Relaxed structures from a DFT study of these cases:
- solid Ca(C9H18N)2(tmeda) (C9H18N has SMILES CC1(C)CCCC(C)(C)[N-]1); molecular crystal
- gaseous Ca(C9H18N)2(tmeda) (C9H18N has SMILES CC1(C)CCCC(C)(C)[N-]1)

They can include metastable forms, forms that only their symmetry keeps from distorting, and reference structures, such as a clean host or a free molecule. Many lattices were held, and may come from another functional.

The crystal (CaC24H52N4), relaxed in rev-vdW-DF2 with the lattice free:
{"group": "C2/c", "cell": {"a": 17.6, "b": 10.443, "c": 15.389, "beta": 110.54}, "sites": [["C", "8f", 0.0037, 0.4243, 0.7022], ["C", "8f", 0.0143, 0.3147, 0.9408], ["C", "8f", 0.0674, 0.0622, 0.4183], ["C", "8f", 0.1206, 0.2411, 0.3519], ["C", "8f", 0.1248, 0.3226, 0.8845], ["C", "8f", 0.1313, 0.0954, 0.3746], ["C", "8f", 0.1543, 0.1058, 0.6827], ["C", "8f", 0.1773, 0.0066, 0.2511], ["C", "8f", 0.1812, 0.1262, 0.1924], ["C", "8f", 0.2165, 0.0712, 0.4479], ["C", "8f", 0.2173, 0.4248, 0.595], ["C", "8f", 0.2373, 0.4812, 0.1762], ["Ca", "4e", 0, 0.1067, 0.75], ["H", "8f", 0.0056, 0.0793, 0.3677], ["H", "8f", 0.0227, 0.4846, 0.3331], ["H", "8f", 0.0363, 0.4035, 0.9818], ["H", "8f", 0.0424, 0.2325, 0.9852], ["H", "8f", 0.0519, 0.3092, 0.5778], ["H", "8f", 0.063, 0.2562, 0.2939], ["H", "8f", 0.0681, 0.4245, 0.7086], ["H", "8f", 0.0735, 0.0391, 0.941], ["H", "8f", 0.0746, 0.1212, 0.4799], ["H", "8f", 0.094, 0.0888, 0.6292], ["H", "8f", 0.119, 0.2963, 0.4126], ["H", "8f", 0.1194, 0.1528, 0.1468], ["H", "8f", 0.1438, 0.3188, 0.8239], ["H", "8f", 0.1475, 0.4132, 0.9225], ["H", "8f", 0.1528, 0.1963, 0.7192], ["H", "8f", 0.153, 0.2408, 0.9293], ["H", "8f", 0.1576, 0.4482, 0.5421], ["H", "8f", 0.1697, 0.2813, 0.3316], ["H", "8f", 0.1906, 0.4845, 0.2093], ["H", "8f", 0.1974, 0.1175, 0.6457], ["H", "8f", 0.208, 0.2099, 0.2353], ["H", "8f", 0.2114, 0.3266, 0.6186], ["H", "8f", 0.2159, 0.0252, 0.9779], ["H", "8f", 0.2176, 0.1061, 0.1482], ["H", "8f", 0.2294, 0.1409, 0.5054], ["H", "8f", 0.2366, 0.3829, 0.149], ["N", "8f", 0.0357, 0.3135, 0.8565], ["N", "8f", 0.1154, 0.012, 0.2939]]}

A free molecule (24 C, 1 Ca, 52 H and 4 N atoms), relaxed in rev-vdW-DF2:
81
pbc="F F F"
H 2.711 -0.184 0.387
H 1.574 -1.463 0.975
H 3.212 -1.328 1.653
H 0.515 -1.236 3.287
H 1.17 -0.054 4.442
H 2.219 -1.343 3.824
H -1.101 3.824 1.865
H -1.57 2.255 1.172
H -0.153 3.148 0.513
H -1.188 2.754 4.004
H -0.067 1.48 4.516
H -1.405 1.076 3.42
H -2.743 -0.053 -0.057
H -1.816 -0.296 1.477
H -3.509 -0.825 1.35
H -1.049 -2.644 2.123
H -1.736 -4.054 1.286
H -2.811 -2.956 2.17
H 1.201 -3.1 -2.874
H 1.607 -1.982 -1.553
H 0.377 -1.52 -2.783
H 0.91 -4.773 -1.188
H -0.381 -4.738 0.026
H 1.044 -3.699 0.237
H 3.31 3.057 3.795
H 2.101 2.023 4.556
H -3.475 -4.258 -2.121
H -2.476 -4.75 -0.754
H 3.747 0.617 3.311
H 3.453 1.563 1.833
H 1.796 3.536 1.894
H 0.978 3.946 3.422
H -4.07 -2.969 -0.033
H -3.501 -1.912 -1.346
H -1.69 -2.765 -2.969
H -1.042 -4.412 -2.772
H 2.95 3.128 -1.934
H 2.853 2.145 -0.424
H 1.481 3.148 -0.901
H 3.535 1.138 -3.181
H 2.487 -0.316 -3.086
H 3.451 0.182 -1.669
H -2.371 1.078 -3.93
H -2.562 -0.033 -2.521
H -1.053 -0.038 -3.436
H -2.972 2.952 -2.522
H -2.084 3.238 -0.988
H -3.173 1.832 -1.14
H 0.765 0.953 -3.845
H 1.557 2.539 -3.814
H -0.169 3.38 -2.196
H -0.807 2.909 -3.782
N 0.72 0.973 1.707
N -0.841 -1.856 -0.476
C 2.359 -0.741 1.276
C 1.407 -0.646 3.549
C -0.704 2.89 1.435
C -0.657 1.846 3.666
C -2.563 -0.741 0.79
C -1.909 -2.999 1.534
C 0.778 -2.355 -2.18
C 0.345 -4.112 -0.508
C 2.475 2.369 3.576
C -2.687 -3.905 -1.434
C 2.973 1.179 2.755
C 1.368 3.104 2.82
C -3.182 -2.7 -0.635
C -1.427 -3.536 -2.218
C 1.819 0.235 2.336
C 0.218 2.15 2.415
C -2.077 -2.106 0.272
C -0.329 -2.952 -1.297
C 2.286 2.512 -1.29
C 2.863 0.548 -2.523
C -1.856 0.61 -3.063
C -2.449 2.462 -1.674
C 0.956 1.828 -3.204
C -0.358 2.51 -2.845
N 1.739 1.367 -2.041
N -1.325 1.638 -2.149
Ca 0.031 0.226 -0.316
